AlRh₂Mg₂ (space group I4/mmm, #139) was studied in r²SCAN, where its formation energy equals -0.75 eV per atom. Within r2SCANh, TiGe23N32 (space group R-3m) is found to have a formation energy of -0.12 eV per atom.